{"compound": "Bi3Zn3Ba4", "space_group": "Cm, No. 8", "method": "optB86b-vdW", "remark": "doubtful: it includes the strain energy of another functional's geometry", "Ba2Zn3–Ba2Bi3 mixing energy (Immm endmembers as reference) [meV/atom]": 5.294}
{"compound": "Ba4ZnBi5", "space_group": "C2/m", "method": "hybrid DFT (HSE06)", "remark": "doubtful: the cell and its end members may not have kept one structure", "Ba2Zn3–Ba2Bi3 mixing energy (Immm endmembers as reference) [meV/atom]": -43.95}